Calculated properties

Q: What does r2SCAN+D3(BJ)-ATM give for the (10$\bar{1}$0) face of Ca1 Cu1 Mg1 in P$\bar{6}$2m (19.5 Å thin film) (remark: doubtful)?
A: The average DOS within approximately ±0.2 eV of the Fermi level is 0.550 states/eV per atom.

Q: What does DFT-r2SCAN give for the (101) surface of Co5CuGa4 in P4/mmm (11.1 Å film) (remark: doubtful)?
A: The average DOS within approximately ±0.2 eV of the Fermi level is 0.493 states/eV per atom, the spin polarisation in the vicinity of the Fermi level is -16.90 % and the largest on-site spin moment is 1.956 μB.

Q: What does r2SCAN+D3(BJ) give for a sheet of VSn2Se6 in R-3 (2 layers) (remark: not the ground state; doubtful)?
A: The average DOS within approximately ±0.2 eV of the Fermi level is 0.271 states/eV per atom.

Q: What does vdW-DF3-opt2 give for the (001) face of Co1 Ge1 Nb1 in Pnma (7.1 Å thin film)?
A: The average DOS within approximately ±0.2 eV of the Fermi level is 1.120 states/eV per atom.

Q: What does DFT (LDA) give for a (110) film of Co2Pt (about 7 Å thick ({100} on the underlying cubic axes))?
A: The average DOS within approximately ±0.2 eV of the Fermi level is 1.153 states/eV per atom, the spin polarisation in the vicinity of the Fermi level is -61.85 % and the largest on-site spin moment is 1.898 μB.

Q: What does DFT-HSE06 give for Ag1 Ni1 Zn4 in C2/m?
A: The average DOS within approximately ±0.2 eV of the Fermi level is 0.223 states/eV per atom.

Task: estimate the DFT-r2SCAN result for a (10$\bar{1}$0)-cut slab of Ga1 La6 Sn2 (around 7 Å in thickness, indices relative to the ordered structure's axes, outermost La exchanged for Ce).
Answer: average DOS within approximately ±0.2 eV of the Fermi level 0.999 states/eV per atom, spin polarisation in the vicinity of the Fermi level 87.28 % and largest on-site spin moment 1.445 μB

Q: What does DFT-PBEsol give for the (100) surface of Au3Sn2Sb in C2/c (10.2 Å film)?
A: The average DOS within approximately ±0.2 eV of the Fermi level is 0.276 states/eV per atom.

Task: estimate the DFT-HSE06 result for a (10-10) film of Mg3La3PdIn2 (about 13 Å thick (on the ordered crystal's own axes), with Sn for the outermost In).
Answer: average DOS within approximately ±0.2 eV of the Fermi level 0.705 states/eV per atom

Q: What does DFT-PBEsol give for a (001)-cut slab of Co7 Ti2 (~12 Å thick, outermost Co replaced by Ir)?
A: The average DOS within approximately ±0.2 eV of the Fermi level is 1.366 states/eV per atom, the spin polarisation in the vicinity of the Fermi level is -20.11 % and the largest on-site spin moment is 1.315 μB.

Q: What does r2SCAN+SOC give for the (100) face of Mo1 Sc2 Si2 in P4/mbm (6.7 Å thin film)?
A: The average DOS within approximately ±0.2 eV of the Fermi level is 0.930 states/eV per atom.

Q: What does DFT-r2SCAN give for the (100) face of Co1 Ir3 in I4/mmm (5.6 Å thin film) (remark: doubtful)?
A: The average DOS within approximately ±0.2 eV of the Fermi level is 1.050 states/eV per atom.